Simulation summary

* isolated W(ads) on biaxially strained Ta(110) (ε = −3%, compressive): r²SCAN+rVV10 (remark: not checked against measurements) lowest hopping diffusion barrier 0.728 eV